* OH adsorbed on bare Re(0001), coverage 0.95 per nm², intact: r²SCAN+rVV10 (remark: this method missed its lab check) adsorption energy E_ads (negative = exothermic) -3.92 eV